Computed values

Q: What does r2SCAN meta-GGA give for an O atom (neighbours Ga at 1.81 Å (which has 4 O), Zn at 1.89 Å (3 O), In at 2.08 Å (5 O)) in underdense amorphous InGaZnO4 of density 5.24 g/cm³ (defect-free, melt-quenched sample 4) (remark: not checked against measurements; a learned potential made the glass)?
A: The O 1s binding energy shift without final-state effects, relative to the O average in the defect-free film is 0.47 eV.

Q: What does r2SCAN meta-GGA give for an O atom (bonded to 2 In, 1 Ga and 1 Zn; to 1 In, 1 Ga and 1 Zn without the defect; 3.45 Å from the defect) at interstitial H (charge +1; as a hydroxyl; nearest metals Ga at 2.4 Å, Zn at 2.5 Å, Ga at 2.5 Å, Ga at 2.8 Å and In at 2.9 Å) in amorphous indium gallium zinc oxide with an atomic ratio of In:Ga:Zn = 2:2:1 (remark: not checked against measurements; a learned potential made the glass; includes a lasting rearrangement of the glass; without the cell's charged background, about 0.2 eV higher per unit of positive charge; with the core hole its sign may differ)?
A: The O 1s binding energy shift without final-state effects, relative to the O average in the defect-free film is 0.09 eV and the initial-state ΔBE(O 1s) vs. the same atom without the defect is 0.81 eV.